HfO4Zr (#7), Si–W defect pair (Si_Hf–W_Hf), polar orthorhombic phase, Hf and Zr in alternate (001) planes, charge -1, spin 3/2, about C1 symmetry, nucleus: Zr with 7 O at 2.05 to 2.28 Å, 3.42 Å from the atom with the most spin by PBEsol on HSE06 geometries (remark: hardly checked against measurements for such a metal; the isotropic part lacks core polarization) => Zr-91 spin-dipolar hyperfine constant A_dip (A∥ = A_iso + 2A_dip) -0.32 MHz
monoclinic O2Zr, Mn replacing Zr, charge +1, spin 2, about C1 symmetry, nucleus: Zr with 7 O at 2.04 to 2.28 Å, 3.14 Å from the atom with the most spin by PBEsol on HSE06 geometries (remark: hardly checked against measurements for such a metal; the isotropic part lacks core polarization) => Zr-91 spin-dipolar hyperfine constant A_dip (A∥ = A_iso + 2A_dip) -0.59 MHz
zircon-type O4SiZr, P–vacancy defect pair (P_Si–V_Si), charge 0, spin 1/2, about Cs symmetry, nucleus: Zr with 8 O at 2.11 to 2.26 Å, 2.15 Å from the atom with the most spin by DFT-HSE06 (remark: the isotropic part lacks core polarization) => Zr-91 spin-dipolar hyperfine constant A_dip (A∥ = A_iso + 2A_dip) -0.41 MHz